Computed values

At the r2SCAN level, ordered Al<sub>0.5</sub>In<sub>0.5</sub>VO<sub>4</sub> (space group C2/m) shows an arithmetic mean of the Voigt and Reuss shear moduli of 58.70 GPa, an E<sub>VRH</sub> of 148.4 GPa, an InVO<sub>4</sub>–AlVO<sub>4</sub> mixing energy (Cmcm endmembers as reference) of -4.434 meV atom⁻¹, a ν (Hill average) of 0.264, a speed of sound (longitudinal, polycrystalline) of 6.569 km/s and a polycrystalline transverse sound velocity of 3.720 km/s. At the r2SCAN level, a Cl<sub>O</sub> center (next to 2 B) in YBO<sub>2</sub>Se (space group Cmc2<sub>1</sub>) (1 out of 12) shows a lattice constant a of 5.644 angstrom, a length of lattice vector b of 16.67 angstrom, a lattice parameter c of 4.096 angstrom, a mean dopant–neighbour distance over the 2 closest atoms of 1.939 angstrom and a ΔV/V (per-atom volumes) of -1.164 %.